First-principles data

[r2SCAN-D4//ωB97X-D3(BJ)] gas-phase dissociation InMe(OH)2 → In(OH)2 + CH3 (remark: not checked against measurements): dissociation energy at 0 K = 2.34 eV
[PBE0-D3(BJ)//ωB97X-D3(BJ)] gas-phase dissociation GaMeEt → GaEt + CH3 (remark: not checked against measurements): dissociation energy at 0 K = 1.51 eV
[r2SCAN-D4//ωB97X-D3(BJ)] BH2(NH2) → BH2 + NH2 (gas phase) (remark: not checked against measurements): dissociation energy at 0 K = 5.78 eV
[ωB97M-V//ωB97X-D3(BJ)] gas-phase dissociation VO(OMe)3 → VO(OMe)2 + OCH3 (remark: not checked against measurements): dissociation energy at 0 K = 3.40 eV
[B2GP-PLYP-D3(BJ)//ωB97X-D3(BJ)] the gas-phase dissociation Mo(O2CH)3 → Mo(O2CH)2 + O2CH (remark: not checked against measurements): dissociation energy at 0 K = 4.28 eV
[ωB97M-V//ωB97X-D3(BJ)] the gas-phase dissociation InMe3(CO) → InMe3 + CO (remark: not checked against measurements): dissociation energy at 0 K = 0.17 eV
[ωB97M-V//ωB97X-D3(BJ)] gas-phase dissociation AlH2(OEt) → AlH2 + OEt (remark: not checked against measurements; a structure keeps a stray imaginary mode): dissociation energy at 0 K = 4.94 eV
[ωB97M-V//ωB97X-D3(BJ)] gas-phase dissociation GeMe3Et → GeMe2Et + CH3 (remark: not checked against measurements): dissociation energy at 0 K = 3.44 eV
[r2SCAN-D4//ωB97X-D3(BJ)] ReCl3 + O channel of gas-phase ReOCl3 dissociation (remark: not checked against measurements): dissociation energy at 0 K = 6.62 eV
[r2SCAN-D4//ωB97X-D3(BJ)] gas-phase dissociation Al(allyl)Me2 → Al(allyl)Me + CH3 (remark: not checked against measurements): dissociation energy at 0 K = 3.02 eV
[PBE0-D3(BJ)//ωB97X-D3(BJ)] CdF + F channel of gas-phase CdF2 dissociation (remark: not checked against measurements): dissociation energy at 0 K = 4.29 eV
[CCSD(T)//ωB97X-D3(BJ)] NCl + O channel of gas-phase ClNO dissociation (remark: not checked against measurements): dissociation energy at 0 K = 5.26 eV